DFT results

Compound; Symmetry; Theory; Remark; MgCd2HgTe4–MgZn2HgTe4 mixing energy (I-4 endmembers as reference) [meV/atom]
MgZnCdHgTe4; I-4; LDA; doubtful: it includes the strain energy of another functional's geometry; 1.437